Calculated properties

formula	space group	method	result
Cs8AgAuBr6	Immm	HSE06	ρ_calc 3.762 g cm⁻³; mean nearest-neighbor separation 3.679 Å; lattice constant a 10.47 Å; length of lattice vector b 10.50 Å; unit cell dimension c 14.83 Å; average bond length from Au to its 6 closest atoms 3.731 Å
Sr6Se2Te3S	Cm	HSE06	ρ_calc 4.541 g cm⁻³; mean nearest-neighbor separation 3.170 Å; lattice constant a 23.69 Å; length of lattice vector b 4.550 Å; unit cell dimension c 7.906 Å; β angle of the conventional unit cell 109.4 °
Sc3InTi2Zn2N2	Fmmm	r2SCAN	ρ_calc 5.203 g cm⁻³; mean nearest-neighbor separation 2.303 Å; lattice constant a 8.174 Å; length of lattice vector b 8.701 Å; unit cell dimension c 9.050 Å; average bond length from Sc to its 2 closest atoms 2.170 Å
Sc6Se2Te3S	C2	r2SCAN	ρ_calc 5.125 g cm⁻³; mean nearest-neighbor separation 2.625 Å; lattice constant a 6.968 Å; length of lattice vector b 11.99 Å; unit cell dimension c 6.922 Å; β angle of the conventional unit cell 109.2 °
Na3Ag2AuC6	C2/m	HSE06	ρ_calc 4.049 g cm⁻³; mean nearest-neighbor separation 1.808 Å; lattice constant a 11.85 Å; length of lattice vector b 5.349 Å; unit cell dimension c 7.526 Å; β angle of the conventional unit cell 107.9 °
TaNb4Se4	I4/m	r2SCAN	ρ_calc 8.475 g cm⁻³; mean nearest-neighbor separation 2.636 Å; lattice constant a 9.961 Å; unit cell dimension c 3.430 Å; average bond length from Nb to its 7 closest atoms 2.721 Å; average bond length from Ta to its 7 closest atoms 2.871 Å
Lu2Sc2InN5	C2	HSE06	ρ_calc 8.306 g cm⁻³; mean nearest-neighbor separation 2.280 Å; lattice constant a 5.661 Å; length of lattice vector b 16.46 Å; unit cell dimension c 5.686 Å; β angle of the conventional unit cell 109.5 °
LuSb5TeO12	P1	HSE06+D3	ρ_calc 6.427 g cm⁻³; mean nearest-neighbor separation 1.965 Å; lattice constant a 6.484 Å; length of lattice vector b 6.897 Å; unit cell dimension c 6.993 Å; average bond length from Sb to its 3 closest atoms 2.015 Å